[HSE06] (112̄0) Sc₄PtNi₂Au surface (space group R3̄m), 6.8 Å slab (remark: doubtful: it includes the strain energy of another functional's geometry): surface energy per unit area = 1.27 J m⁻²
[r2SCAN] Sb₆STe₈, neutral point defect V(Sb) (site 3 of 3) in a sheet, 30-atom supercell, referenced to the pure elements: E_f = 1.71 eV